rev-vdW-DF2//r²SCAN+rVV10 predicts that the etch step (*Ge)2(*GeH)Ge• + FNO(g) → (*Ge)2(*GeH)GeF + NO(g) (the dangling bond taking F from FNO) on Ge(100)-(2×1), with one H on each dimer atom (1.28 nm² cell) (remark: r2SCAN+rVV10 missed its lab check on barriers; no saddle was found; semilocal DFT tends to lower or remove radicals' barriers; the barrier from the intact adsorbed state is unknown) has a ΔE_overall (maximum of later-state minus earlier-state energy, incl. desorption) of 0.27 eV.